Q: What does HSE06 ΔSCF on r²SCAN geometries give for a Be(Ga) center in CuAu-I ordered InGaAs2 (In and Ga in alternate (001) planes (the real alloy is mostly random), charge -1, atom: Ga with 4 As at 2.47 to 2.49 Å, 4.1 Å from the defect) (remark: such values missed their lab check, which had only other elements; one k-point can split like atoms by about 0.3 eV)?
A: The Ga 2p binding energy shift with respect to the pristine bulk is -0.25 eV.